Computed values

| compound | system | method | remark | interatomic distance from Ta to its 3rd nearest Si among the neighbours of Ta and of its original site [angstrom] | Ta–Si bond-stretching force constant (3rd closest Si atom among the neighbours of Ta and of its original site) [eV/Å²] | distance r(Ta–Si) to the 4th nearest Si (counting atoms neighbouring Ta or its site before relaxation) [angstrom] | Ta–Si stretching force constant for the 4th nearest Si among the neighbors of Ta and of its initial site [eV/Å²] |
|---|---|---|---|---|---|---|---|
| 4H-SiC | substitutional Ta on the C site, 4H, C k site, +3 charge state, off-center Ta, resembling a vacancy–interstitial pair | HSE06 hybrid DFT | from a small supercell, whose images affect the defect strongly | 2.35 | 18.1 | 3.10 | 0.6 |